4H-SiC (P63mc) with V on 2.78% of the C sites (1.3×10²¹ cm⁻³), periodic array of neutral dopants, site beside 4 Si (hexagonal), at the undoped r2SCAN lattice, site symmetry m, no spin-orbit coupling by TASK on r²SCAN geometries (remark: not checked against measurements; another form is close in energy, and other methods may prefer it) → calculated mean energy of the lowest minority-spin V d level in the gap (above the valence band edge) 0.78 eV, calculated bottom of the lowest minority-spin V d level in the gap (above the valence band edge) 0.62 eV, calculated top of the lowest minority-spin V d level in the gap (above the valence band edge) 0.950 eV, filling of the lowest minority-spin V d level in the gap 100 %, share on V of the lowest minority-spin V d level in the gap 44 %